{"compound": "Mo2O11V2", "space_group": "P1, no. 1", "method": "r2SCAN+U", "formation enthalpy [eV atom⁻¹]": -2.1}
{"compound": "Hf3Be2Ge2", "space_group": "Immm", "method": "DFT-r2SCAN", "formation enthalpy [eV atom⁻¹]": -0.7}
{"compound": "skutterudite CoFe3LaSb12", "space_group": "R-3, no. 148", "method": "DFT-r2SCAN", "formation enthalpy [eV atom⁻¹]": -0.2}
{"compound": "NbO2", "space_group": "I4_1/amd, no. 141", "method": "r2SCAN+rVV10", "formation enthalpy [eV atom⁻¹]": -2.8, "measured": "NbO2 (I41/a): formation enthalpy = -799 kJ/mol (298 K)"}
{"compound": "Ca6Li2O11Sc4", "space_group": "R-3m, no. 166", "method": "DFT-PBEsol", "formation enthalpy [eV atom⁻¹]": -2.8}
{"compound": "BPd2", "space_group": "Pnnm, no. 58", "method": "DFT-r2SCAN", "formation enthalpy [eV atom⁻¹]": -0.3}
{"compound": "Be2Rh", "space_group": "I4/mmm, no. 139", "method": "DFT-r2SCAN", "formation enthalpy [eV atom⁻¹]": -0.5}
{"compound": "Sc3SeS3", "space_group": "Cm", "method": "DFT-r2SCAN", "formation enthalpy [eV atom⁻¹]": -2.1}
{"compound": "B10CoPa2", "space_group": "Pbam, no. 55", "method": "DFT-r2SCAN", "formation enthalpy [eV atom⁻¹]": -0.6}
{"compound": "BiHg4Ra8Sn3", "space_group": "Pm-3m, no. 221", "method": "DFT-r2SCAN", "formation enthalpy [eV atom⁻¹]": -0.7}
{"compound": "C2N6Si3", "space_group": "R-3c, no. 167", "method": "DFT-HSE06", "formation enthalpy [eV atom⁻¹]": -0.3}
{"compound": "PaSn4", "space_group": "I4/m, no. 87", "method": "DFT-r2SCAN", "formation enthalpy [eV atom⁻¹]": -0.1}
{"compound": "BiAuP2S6", "space_group": "R3", "method": "DFT-r2SCAN", "formation enthalpy [eV atom⁻¹]": -0.3}
{"compound": "YCo4Sn3Sb9", "space_group": "R3", "method": "DFT-r2SCAN", "formation enthalpy [eV atom⁻¹]": -0.2}
{"compound": "HgSeS", "space_group": "P213", "method": "r2SCAN+rVV10", "formation enthalpy [eV atom⁻¹]": 0.0}
{"compound": "CaCdF4", "space_group": "I41/amd", "method": "DFT-r2SCAN", "formation enthalpy [eV atom⁻¹]": -3.4}